Relaxed structures from a DFT study of interstitial Be at the Ga core of the 30° Shockley partial in GaSb (F-43m)

They can include metastable forms and reference structures, such as a clean host or a free molecule. Learned potentials proposed many of the starting structures, and made any amorphous part.

The defect in the dipole's cell (BeGa288Sb288, charge +2), relaxed in r2SCAN:
577
Lattice="23.1983 -21.2788 1.0439 21.9976 21.2788 -0.9209 0 0 17.3492" pbc="T T T"
Sb 13.518 10.174 -0.388
Ga 31.073 11.071 -0.315
Sb 18.603 6.636 -0.198
Sb 26.123 6.632 -0.166
Ga 21.111 7.514 -0.164
Ga 28.613 7.517 -0.228
Sb 21.085 10.168 -0.177
Sb 28.589 10.165 -0.227
Ga 16.044 11.045 -0.249
Ga 23.59 11.05 -0.171
Sb 16.075 13.711 -0.221
Ga 26.092 14.591 -0.164
Ga 18.668 3.984 -0.128
Sb 23.593 13.705 -0.133
Ga 18.597 14.591 -0.144
Sb 18.664 17.25 -0.056
Sb 26.121 17.245 -0.085
Ga 23.824 0.436 0.048
Ga 21.187 18.153 -0.027
Sb 14.02 -0.484 0.149
Ga 16.461 0.448 0.057
Ga 14.039 -3.146 0.304
Ga 29.065 -3.113 0.261
Sb 31.691 -7.516 0.434
Sb 34.23 -3.886 0.438
Ga 11.612 -6.826 0.5
Ga 34.208 -6.585 0.541
Sb 11.63 -4.214 0.509
Sb 9.08 -7.579 0.641
Ga 6.61 -3.132 0.772
Ga 36.783 -3.084 0.931
Sb 6.651 -0.455 0.934
Ga 4.216 0.478 1.046
Sb 44.604 -0.459 1.178
Ga 42.134 0.451 1.238
Sb 4.569 3.119 1.305
Sb 36.996 -0.434 1.409
Ga 7.125 3.983 1.375
Sb 7.181 6.644 1.479
Ga 37.34 4.062 1.612
Sb 37.356 6.699 1.654
Ga 9.718 7.489 1.693
Sb 12.361 3.041 1.83
Sb 34.831 3.246 1.83
Ga 32.36 7.575 1.793
Sb 32.343 10.211 1.825
Ga 12.257 11.08 1.755
Ga 14.866 3.972 1.948
Sb 14.811 6.632 1.862
Sb 29.881 6.661 1.936
Sb 17.312 10.173 1.934
Ga 27.336 11.045 1.949
Sb 10.369 -0.677 2.003
Sb 32.427 -0.518 1.993
Ga 29.909 4.013 1.992
Sb 22.369 6.628 2.014
Ga 17.328 7.514 1.955
Ga 24.866 7.512 2.004
Sb 24.839 10.163 1.994
Ga 19.826 11.052 1.99
Sb 19.842 13.71 2.029
Sb 27.331 13.693 1.984
Ga 22.352 14.596 2.047
Sb 19.938 3.091 2.065
Sb 27.443 3.1 2.062
Ga 22.435 3.976 2.074
Sb 22.404 17.253 2.135
Ga 24.911 18.152 2.112
Sb 25.124 -0.457 2.21
Ga 20.093 0.444 2.24
Ga 27.605 0.453 2.155
Ga 22.777 -17.264 2.346
Sb 17.609 -0.451 2.287
Ga 12.737 0.434 2.261
Sb 20.271 -18.164 2.377
Sb 22.838 -14.61 2.428
Ga 25.349 -13.729 2.44
Ga 22.832 -6.644 2.441
Sb 22.769 -3.99 2.371
Ga 17.755 -3.103 2.395
Ga 25.269 -3.11 2.375
Ga 17.857 -13.706 2.492
Sb 17.856 -11.058 2.519
Sb 25.369 -11.071 2.473
Ga 20.356 -10.177 2.472
Ga 27.885 -10.199 2.52
Sb 20.33 -7.524 2.456
Sb 27.872 -7.538 2.495
Ga 15.317 -6.661 2.535
Sb 15.275 -4.008 2.482
Sb 30.336 -4.008 2.485
Ga 34.84 0.696 2.464
Ga 30.391 -6.674 2.579
Ga 10.338 -3.265 2.615
Ga 32.861 -3.152 2.568
Sb 32.942 -11.108 2.687
Ga 12.853 -10.215 2.659
Sb 12.837 -7.576 2.693
Sb 35.483 -7.516 2.74
Ga 7.826 -6.712 2.827
Sb 7.843 -4.071 2.887
Ga 38.017 -6.676 2.984
Ga 8.113 0.449 2.993
Sb 38.078 -4.012 3.074
Ga 40.627 -3.132 3.167
Sb 3.052 -0.46 3.219
Ga 0.581 0.456 3.284
Sb 40.912 -0.475 3.395
Ga 38.466 0.427 3.495
Sb 8.434 3.063 3.53
Sb 38.556 3.106 3.73
Ga 36.12 7.568 3.844
Ga 11 3.877 3.923
Sb 10.996 6.568 3.894
Ga 33.613 4.191 3.979
Sb 33.591 6.795 3.977
Ga 13.515 7.492 4.005
Sb 13.519 10.171 3.952
Ga 31.092 11.06 4.02
Be 33.406 -0.113 4.116
Sb 18.596 6.629 4.141
Ga 28.621 7.535 4.111
Sb 28.595 10.18 4.109
Ga 16.041 11.051 4.092
Sb 16.065 13.718 4.126
Sb 16.15 3.088 4.16
Sb 31.188 3.144 4.153
Ga 18.662 3.974 4.214
Ga 26.183 3.984 4.228
Sb 26.133 6.635 4.169
Ga 21.105 7.511 4.175
Sb 21.085 10.166 4.16
Ga 23.59 11.052 4.166
Sb 23.603 13.709 4.203
Ga 18.588 14.593 4.201
Ga 26.107 14.597 4.172
Sb 26.158 17.255 4.249
Ga 31.143 0.482 4.308
Sb 23.701 3.09 4.254
Sb 18.645 17.252 4.299
Ga 21.165 18.152 4.319
Sb 21.388 -0.452 4.394
Sb 28.755 -0.501 4.391
Ga 16.293 0.444 4.426
Ga 23.868 0.441 4.369
Sb 24.003 -18.161 4.509
Ga 26.526 -17.264 4.525
Ga 21.508 -3.104 4.529
Sb 13.793 -0.479 4.543
Ga 19.047 -17.261 4.567
Sb 19.092 -14.607 4.642
Sb 26.597 -14.608 4.613
Ga 21.594 -13.721 4.606
Sb 21.603 -11.065 4.638
Ga 24.11 -10.187 4.638
Sb 24.087 -7.531 4.62
Ga 26.598 -6.664 4.65
Ga 19.079 -6.645 4.626
Sb 19.018 -3.993 4.561
Sb 26.532 -4.007 4.572
Ga 14.012 -3.127 4.644
Ga 29.045 -3.148 4.624
Ga 29.122 -13.733 4.681
Sb 29.157 -11.068 4.704
Ga 16.611 -10.179 4.699
Sb 16.585 -7.532 4.689
Sb 14.122 -11.081 4.793
Ga 31.683 -10.198 4.829
Sb 31.697 -7.518 4.776
Ga 11.549 -6.65 4.847
Sb 34.261 -3.91 4.801
Ga 34.223 -6.61 4.875
Sb 11.525 -3.981 4.861
Sb 9.074 -7.573 4.978
Ga 6.67 -3.144 5.103
Ga 36.833 -3.109 5.247
Sb 6.917 -0.479 5.21
Ga 4.418 0.451 5.336
Ga 35.049 0.777 5.346
Sb 44.516 -0.459 5.553
Ga 42.044 0.454 5.636
Sb 4.597 3.108 5.631
Sb 37.267 -0.485 5.681
Ga 7.14 3.975 5.694
Sb 7.193 6.639 5.804
Ga 37.384 4.087 5.922
Sb 37.374 6.718 5.992
Ga 9.725 7.488 6.024
Sb 34.884 3.28 6.079
Ga 12.257 11.082 6.093
Sb 12.322 3.022 6.188
Sb 14.798 6.615 6.206
Ga 32.35 7.584 6.184
Sb 32.341 10.217 6.185
Ga 14.846 3.948 6.293
Ga 29.904 4.012 6.314
Sb 22.371 6.628 6.349
Sb 29.873 6.66 6.273
Ga 17.318 7.503 6.294
Ga 24.869 7.51 6.338
Sb 17.309 10.164 6.269
Sb 24.838 10.161 6.33
Ga 19.825 11.045 6.326
Ga 27.334 11.04 6.291
Sb 27.325 13.687 6.329
Sb 19.943 3.091 6.4
Sb 27.437 3.096 6.403
Ga 22.438 3.976 6.413
Sb 19.846 13.703 6.362
Ga 22.356 14.595 6.379
Ga 24.92 18.158 6.436
Sb 32.781 -0.401 6.503
Ga 20.12 0.443 6.536
Sb 22.413 17.252 6.462
Sb 17.643 -0.456 6.557
Sb 25.08 -0.463 6.572
Ga 27.545 0.449 6.554
Sb 20.256 -18.162 6.725
Ga 22.767 -17.262 6.69
Sb 22.762 -3.992 6.714
Ga 17.757 -3.108 6.718
Ga 25.26 -3.114 6.721
Sb 22.832 -14.607 6.769
Ga 17.872 -13.695 6.827
Ga 25.344 -13.72 6.781
Sb 25.371 -11.062 6.811
Ga 20.359 -10.173 6.813
Sb 20.328 -7.522 6.8
Sb 27.886 -7.525 6.834
Ga 22.828 -6.646 6.783
Sb 15.278 -4.013 6.8
Sb 30.372 -3.975 6.826
Ga 12.57 0.418 6.762
Sb 17.86 -11.05 6.86
Ga 27.889 -10.188 6.862
Ga 15.323 -6.665 6.86
Ga 30.407 -6.648 6.918
Ga 32.899 -3.086 6.892
Sb 32.945 -11.11 7.025
Ga 12.852 -10.219 6.961
Sb 12.841 -7.581 6.957
Sb 35.478 -7.515 7.091
Ga 10.308 -3.26 7.139
Ga 7.819 -6.723 7.171
Ga 38.007 -6.662 7.335
Sb 7.819 -4.085 7.26
Sb 38.055 -3.995 7.447
Ga 40.6 -3.118 7.521
Sb 3.108 -0.452 7.479
Ga 7.939 0.475 7.499
Ga 0.635 0.458 7.563
Sb 10.292 -0.669 7.751
Sb 40.781 -0.453 7.798
Sb 8.395 3.086 7.887
Ga 38.31 0.501 7.965
Sb 38.524 3.155 8.091
Sb 10.986 6.575 8.236
Ga 36.117 7.577 8.184
Ga 10.978 3.889 8.273
Ga 33.636 4.029 8.33
Sb 33.629 6.68 8.304
Ga 13.509 7.495 8.344
Sb 13.518 10.174 8.291
Sb 28.59 10.163 8.447
Ga 16.043 11.047 8.426
Ga 31.073 11.07 8.362
Sb 16.169 3.085 8.496
Sb 31.163 3.158 8.482
Ga 18.669 3.984 8.548
Sb 18.603 6.636 8.477
Sb 26.123 6.63 8.509
Ga 21.111 7.514 8.511
Ga 28.613 7.515 8.454
Sb 21.085 10.168 8.499
Ga 23.589 11.05 8.504
Sb 16.073 13.713 8.458
Sb 23.592 13.705 8.542
Ga 18.596 14.592 8.531
Ga 26.092 14.592 8.51
Ga 31.302 0.532 8.637
Sb 23.699 3.086 8.594
Ga 26.184 3.981 8.572
Sb 26.12 17.246 8.59
Sb 18.662 17.251 8.623
Ga 21.185 18.154 8.648
Sb 21.335 -0.452 8.745
Sb 28.862 -0.467 8.688
Ga 16.462 0.448 8.732
Ga 23.819 0.435 8.725
Sb 24.015 -18.161 8.839
Sb 14.02 -0.485 8.823
Ga 19.036 -17.257 8.916
Ga 26.537 -17.266 8.851
Sb 26.603 -14.61 8.942
Ga 21.59 -13.72 8.947
Sb 19.002 -3.989 8.901
Sb 26.545 -3.995 8.906
Ga 21.494 -3.103 8.869
Sb 19.087 -14.603 8.985
Ga 29.129 -13.743 9.011
Sb 21.606 -11.064 8.977
Sb 29.158 -11.076 9.04
Ga 16.599 -10.181 9.038
Ga 24.113 -10.184 8.977
Sb 16.569 -7.531 9.03
Sb 24.095 -7.528 8.956
Ga 26.604 -6.653 8.986
Ga 19.064 -6.642 8.966
Ga 14.039 -3.146 8.978
Ga 29.054 -3.117 8.954
Sb 14.099 -11.057 9.132
Sb 31.692 -7.517 9.117
Sb 34.241 -3.9 9.139
Ga 31.681 -10.197 9.165
Ga 11.612 -6.826 9.175
Ga 34.211 -6.591 9.221
Sb 11.63 -4.214 9.183
Sb 9.08 -7.579 9.314
Ga 6.61 -3.132 9.448
Ga 36.788 -3.042 9.61
Sb 6.651 -0.455 9.609
Ga 4.215 0.478 9.721
Sb 44.6 -0.459 9.856
Ga 42.13 0.451 9.926
Sb 4.569 3.119 9.98
Sb 36.945 -0.395 10.078
Ga 7.125 3.983 10.05
Sb 7.181 6.645 10.154
Ga 37.328 4.072 10.299
Sb 37.361 6.706 10.333
Ga 9.717 7.49 10.368
Ga 12.256 11.085 10.433
Sb 12.361 3.04 10.505
Sb 34.844 3.229 10.508
Sb 14.811 6.632 10.538
Ga 32.358 7.574 10.475
Sb 32.343 10.21 10.5
Ga 14.866 3.973 10.623
Sb 29.883 6.65 10.61
Ga 17.328 7.515 10.63
Sb 17.311 10.174 10.609
Ga 27.336 11.045 10.623
Sb 10.369 -0.677 10.677
Sb 19.938 3.091 10.74
Sb 27.451 3.093 10.738
Ga 29.926 3.999 10.689
Sb 22.369 6.627 10.689
Ga 24.867 7.511 10.68
Sb 24.84 10.162 10.668
Ga 19.826 11.052 10.664
Sb 19.841 13.71 10.704
Sb 27.331 13.693 10.658
Ga 22.351 14.597 10.722
Sb 32.534 -0.442 10.794
Ga 22.435 3.975 10.751
Sb 22.403 17.253 10.811
Ga 24.91 18.152 10.787
Sb 25.115 -0.458 10.885
Ga 12.738 0.434 10.936
Ga 20.094 0.443 10.915
Ga 27.596 0.443 10.851
Ga 22.775 -17.264 11.023
Sb 22.766 -3.99 11.045
Sb 17.61 -0.451 10.962
Sb 20.27 -18.164 11.057
Sb 22.838 -14.61 11.104
Ga 25.349 -13.728 11.116
Sb 25.37 -11.07 11.148
Ga 20.357 -10.175 11.147
Sb 20.33 -7.523 11.13
Ga 22.831 -6.644 11.116
Ga 17.755 -3.103 11.07
Ga 25.265 -3.109 11.053
Ga 17.858 -13.7 11.169
Sb 17.858 -11.054 11.195
Ga 27.885 -10.195 11.196
Sb 27.875 -7.535 11.171
Ga 15.317 -6.66 11.21
Sb 15.275 -4.008 11.156
Sb 30.347 -3.99 11.161
Ga 32.852 -3.07 11.215
Ga 12.852 -10.215 11.335
Ga 30.389 -6.654 11.255
Ga 10.339 -3.265 11.289
Ga 34.821 0.712 11.313
Sb 32.943 -11.107 11.363
Sb 12.837 -7.576 11.367
Sb 35.481 -7.512 11.424
Ga 7.827 -6.714 11.501
Sb 7.843 -4.072 11.561
Ga 38.013 -6.662 11.659
Sb 38.072 -3.999 11.75
Ga 8.113 0.449 11.668
Ga 40.621 -3.128 11.844
Sb 3.05 -0.46 11.894
Ga 0.579 0.456 11.961
Sb 40.894 -0.473 12.075
Ga 38.433 0.4 12.175
Sb 8.434 3.064 12.204
Sb 38.547 3.09 12.405
Ga 36.116 7.571 12.52
Ga 11 3.877 12.598
Sb 10.996 6.568 12.569
Sb 13.518 10.175 12.629
Ga 33.623 4.187 12.658
Sb 33.594 6.789 12.653
Ga 13.515 7.494 12.681
Ga 31.094 11.057 12.696
Sb 16.15 3.088 12.835
Sb 31.208 3.104 12.824
Sb 18.596 6.629 12.815
Sb 26.135 6.633 12.843
Ga 21.105 7.511 12.849
Ga 28.623 7.537 12.779
Sb 21.085 10.166 12.834
Sb 28.595 10.181 12.781
Ga 16.04 11.055 12.766
Ga 23.591 11.052 12.84
Sb 16.063 13.722 12.798
Ga 26.107 14.596 12.846
Sb 23.705 3.09 12.929
Ga 18.662 3.974 12.888
Ga 26.19 3.981 12.9
Sb 23.604 13.708 12.877
Ga 18.586 14.594 12.876
Sb 26.158 17.254 12.923
Ga 23.868 0.441 13.046
Ga 31.26 0.425 12.957
Sb 18.643 17.252 12.972
Ga 21.162 18.152 12.994
Sb 21.389 -0.452 13.071
Sb 28.801 -0.459 13.058
Ga 16.294 0.444 13.101
Sb 24.002 -18.161 13.185
Ga 19.031 -17.265 13.244
Ga 26.525 -17.264 13.201
Sb 19.019 -3.992 13.236
Sb 26.537 -4.001 13.244
Ga 21.509 -3.103 13.205
Sb 13.794 -0.479 13.218
Sb 19.09 -14.61 13.317
Sb 26.597 -14.608 13.289
Ga 21.591 -13.722 13.281
Sb 21.602 -11.066 13.313
Ga 24.108 -10.186 13.312
Sb 24.088 -7.53 13.294
Ga 26.597 -6.658 13.322
Ga 19.079 -6.644 13.301
Ga 14.012 -3.127 13.319
Ga 29.037 -3.105 13.285
Ga 29.122 -13.732 13.356
Sb 29.157 -11.067 13.379
Ga 16.611 -10.176 13.374
Sb 16.586 -7.53 13.364
Sb 31.697 -7.511 13.447
Sb 14.123 -11.078 13.469
Ga 31.682 -10.191 13.503
Ga 11.549 -6.65 13.522
Ga 34.215 -6.575 13.547
Sb 11.525 -3.981 13.535
Sb 34.248 -3.883 13.451
Sb 9.075 -7.575 13.653
Ga 6.67 -3.145 13.778
Ga 34.909 0.71 13.827
Ga 36.82 -3.085 13.918
Sb 6.918 -0.48 13.884
Ga 4.419 0.451 14.01
Sb 44.511 -0.459 14.229
Ga 42.036 0.452 14.307
Sb 4.598 3.108 14.306
Sb 37.181 -0.464 14.353
Ga 7.141 3.975 14.368
Sb 7.193 6.64 14.478
Ga 37.352 4.073 14.584
Sb 34.882 3.202 14.736
Sb 37.37 6.706 14.662
Ga 9.725 7.49 14.698
Ga 12.254 11.091 14.768
Sb 12.322 3.022 14.862
Ga 29.914 4.021 14.945
Sb 14.799 6.615 14.88
Sb 29.874 6.666 14.941
Ga 32.354 7.582 14.855
Sb 17.309 10.165 14.942
Sb 32.343 10.215 14.862
Sb 32.754 -0.393 15.046
Ga 14.846 3.948 14.968
Sb 22.372 6.628 15.023
Ga 17.318 7.504 14.967
Ga 24.87 7.51 15.01
Sb 24.838 10.161 15.004
Ga 19.825 11.045 15
Ga 27.335 11.039 14.964
Sb 19.847 13.703 15.035
Sb 27.326 13.687 15.004
Sb 19.944 3.092 15.075
Sb 27.447 3.097 15.075
Ga 22.44 3.976 15.085
Ga 22.357 14.594 15.053
Sb 22.414 17.251 15.136
Ga 24.921 18.157 15.11
Sb 17.644 -0.456 15.233
Sb 25.088 -0.459 15.248
Ga 20.121 0.444 15.213
Ga 27.558 0.446 15.205
Sb 20.252 -18.164 15.398
Ga 22.762 -17.263 15.365
Sb 22.831 -14.608 15.443
Sb 22.765 -3.991 15.389
Ga 17.758 -3.107 15.394
Ga 25.264 -3.11 15.39
Ga 12.57 0.418 15.437
Ga 17.864 -13.698 15.498
Ga 25.342 -13.72 15.456
Sb 17.859 -11.052 15.534
Sb 25.37 -11.062 15.485
Ga 20.358 -10.174 15.487
Ga 27.888 -10.187 15.535
Sb 20.329 -7.522 15.474
Sb 27.885 -7.524 15.505
Ga 15.324 -6.664 15.535
Ga 22.829 -6.644 15.457
Sb 15.278 -4.012 15.476
Sb 30.369 -3.97 15.48
Ga 32.876 -3.031 15.53
Ga 12.853 -10.218 15.635
Sb 12.841 -7.58 15.632
Ga 30.403 -6.64 15.584
Sb 32.944 -11.108 15.696
Sb 35.473 -7.504 15.758
Ga 7.82 -6.724 15.845
Ga 10.308 -3.261 15.814
Sb 7.819 -4.086 15.935
Ga 38.005 -6.661 16.008
Sb 38.053 -3.995 16.106
Ga 40.596 -3.117 16.194
Sb 3.109 -0.453 16.153
Ga 0.636 0.457 16.235
Ga 7.939 0.475 16.173
Sb 10.292 -0.67 16.426
Sb 40.769 -0.453 16.472
Ga 38.29 0.497 16.588
Sb 8.395 3.086 16.561
Sb 38.517 3.148 16.749
Ga 36.119 7.577 16.849
Ga 10.978 3.889 16.947
Ga 33.65 4.023 16.947
Sb 10.985 6.575 16.91
Ga 31.3 0.586 17.035
Sb 33.635 6.676 16.979
Ga 13.509 7.495 17.017
Sb 31.162 3.201 17.14
Sb 16.169 3.085 17.17
Ga 26.185 3.983 17.233
Sb 23.7 3.087 17.268
Sb 21.338 -0.452 17.421
Sb 28.886 -0.458 17.355
Sb 24.015 -18.161 17.511
Ga 26.537 -17.266 17.525
Ga 21.496 -3.103 17.543
Ga 19.03 -17.261 17.588
Sb 26.603 -14.61 17.615
Ga 21.588 -13.721 17.621
Sb 24.097 -7.526 17.631
Ga 19.065 -6.642 17.64
Sb 19.004 -3.989 17.576
Sb 26.552 -3.989 17.579
Sb 19.084 -14.606 17.656
Ga 29.13 -13.743 17.685
Sb 21.606 -11.065 17.651
Sb 29.158 -11.075 17.713
Ga 16.6 -10.181 17.712
Ga 24.113 -10.183 17.651
Sb 16.57 -7.531 17.705
Ga 26.608 -6.65 17.657
Sb 14.1 -11.057 17.806
Ga 31.682 -10.198 17.837
